Computed values

Calculations on Li3IrH4 (Cmcm) with r2SCAN + SOC yield a valence-band spin splitting Δ_v of 0.00 meV, a valence-band spin-splitting strength α_v of 0.00 eV Å, a CB spin splitting of 0.00 meV and a spin-splitting coefficient α for conduction electrons of 0.00 eV Å.
With r2SCAN + SOC, we obtain for orthorhombic SrLaAgS3 (Pnma) a valence-band spin splitting Δ_v of 0.00 meV, a valence-band spin-splitting strength α_v of 0.00 eV Å, a CB spin splitting of 0.00 meV and a spin-splitting coefficient α for conduction electrons of 0.00 eV Å.
With r2SCAN + SOC, we obtain for CsRbCN2 (Cm) a valence-band spin splitting Δ_v of 0.00 meV and a CB spin splitting of 0.00 meV.
With r2SCAN + SOC, we obtain for monoclinic Cs2BeO2 (C2/m) a valence-band spin splitting Δ_v of 0.00 meV, a valence-band spin-splitting strength α_v of 0.00 eV Å, a CB spin splitting of 0.00 meV and a spin-splitting coefficient α for conduction electrons of 0.00 eV Å.
With r2SCAN + SOC, we obtain for tetragonal Nb2Co2AlBi (I-42d) a valence-band spin splitting Δ_v of 0.00 meV and a CB spin splitting of 1 meV.
With r2SCAN + SOC, we obtain for monoclinic Bi2ZnS4 (C2/m) a valence-band spin splitting Δ_v of 0.00 meV, a valence-band spin-splitting strength α_v of 0.00 eV Å, a CB spin splitting of 0.00 meV and a spin-splitting coefficient α for conduction electrons of 0.00 eV Å.
With r2SCAN + SOC, we obtain for tetragonal BeIn2S4 (I-42m) a valence-band spin splitting Δ_v of 0.00 meV and a CB spin splitting of 0.00 meV.
With r2SCAN + SOC, we obtain for rhombohedral Na2BaPbCl6 (R3) a valence-band spin splitting Δ_v of 16 meV, a CB spin splitting of 44 meV and a spin-splitting coefficient α for conduction electrons of 0.28 eV Å.
Calculations on monoclinic Sr2SiS8O28 (P21/c) with r2SCAN + SOC yield a valence-band spin splitting Δ_v of 0.00 meV, a valence-band spin-splitting strength α_v of 0.00 eV Å, a CB spin splitting of 0.00 meV and a spin-splitting coefficient α for conduction electrons of 0.00 eV Å.
With r2SCAN + SOC, we obtain for Rb2SeCl4 (I4/mmm) a valence-band spin splitting Δ_v of 0.00 meV, a valence-band spin-splitting strength α_v of 0.00 eV Å, a CB spin splitting of 0.00 meV and a spin-splitting coefficient α for conduction electrons of 0.00 eV Å.
With r2SCAN + SOC, we obtain for tetragonal calcium tellurate (I41/a) a valence-band spin splitting Δ_v of 0.00 meV, a valence-band spin-splitting strength α_v of 0.00 eV Å, a CB spin splitting of 0.00 meV and a spin-splitting coefficient α for conduction electrons of 0.00 eV Å.
With r2SCAN + SOC, we obtain for monoclinic Tl2Cd2UO6 (C2/m) a valence-band spin splitting Δ_v of 0.00 meV, a valence-band spin-splitting strength α_v of 0.00 eV Å, a CB spin splitting of 0.00 meV and a spin-splitting coefficient α for conduction electrons of 0.00 eV Å.
Calculations on monoclinic Na3B3O4(OH)4 (Cc) with r2SCAN + SOC yield a valence-band spin splitting Δ_v of 2 meV and a CB spin splitting of 0.00 meV.
With r2SCAN + SOC, we obtain for Na3SiTe3 (P21/c) a valence-band spin splitting Δ_v of 0.00 meV, a valence-band spin-splitting strength α_v of 0.00 eV Å, a CB spin splitting of 0.00 meV and a spin-splitting coefficient α for conduction electrons of 0.00 eV Å.
Calculations on tetragonal lanthanum phosphate (I41/amd) with r2SCAN + SOC yield a valence-band spin splitting Δ_v of 0.00 meV, a valence-band spin-splitting strength α_v of 0.00 eV Å, a CB spin splitting of 0.00 meV and a spin-splitting coefficient α for conduction electrons of 0.00 eV Å.
Calculations on trigonal KGaW2O8 (P-3m1) with r2SCAN + SOC yield a valence-band spin splitting Δ_v of 0.00 meV, a valence-band spin-splitting strength α_v of 0.00 eV Å, a CB spin splitting of 0.00 meV and a spin-splitting coefficient α for conduction electrons of 0.00 eV Å.